DFT results

Task: estimate the PET-MAD-S 1.6 (machine-learned potential) result for TiOs2Sn in Fm-3m, #225.
Answer: polycrystalline shear modulus in the Voigt-Reuss-Hill approximation 144.5 GPa, VRH Young's modulus 357.8 GPa, elastic tensor component C11 431.7 GPa, elastic tensor component C12 125.4 GPa, elastic tensor component C44 139.0 GPa and Poisson's ratio from the Hill-averaged bulk and shear moduli 0.238

Q: What does DFT-r2SCAN give for AlB4N4P in R3m, #160 (+1.2% shear strain between [11-20] and [1-100]) (remark: without LO-TO splitting)?
A: The maximum zone-center phonon frequency (no LO-TO splitting) is 1157 cm⁻¹.

Task: estimate the PET-MAD-S 1.6 (machine-learned potential) result for Ag2ThAu2Se4 in C2/m.
Answer: ΔHf -0.65 eV per atom

Task: estimate the PET-OMat-S (machine-learned potential) result for Ca2CoPt3 in R-3m (remark: not the ground state; without LO-TO splitting).
Answer: maximum zone-center phonon frequency (no LO-TO splitting) 240 cm⁻¹

Q: What does rev-vdW-DF2 give for YIrSi3 in I4mm?
A: The atomic volume is 17.2 Å³ per atom.

Q: What does DD-r2SCANH give for Cs2HgClBr3 in Immm, #71 (+1% biaxial strain in the (100) plane)?
A: The calculated energy gap is 3.39 eV.

Q: What does SevenNet-0 (machine-learned potential) give for LaY2ZrO in P4/mmm, #123 (remark: doubtful: it relaxed to a cell whose proportions differ from the given one's by over 8%)?
A: The ΔHf is -1.09 eV per atom.

Task: estimate the DFT-PBEsol result for HfPdNi in I4mm, #107.
Answer: ρλ figure of merit for basal-plane transport 8.182 10⁻¹⁶ Ω m² and ρλ along the c-axis 19.02 10⁻¹⁶ Ω m²